cubic Ca4Rh6TlP6 (Im-3m), temperature: 1200
functional: PET-MAD
mean α_L (300–1200 K) from uMLIP molecular dynamics: 14.3 10⁻⁶/K
thermal expansion anisotropy (max − min over the cell axes) from 300 K to 1200 K in MD with a universal interatomic potential: 0.0 10⁻⁶/K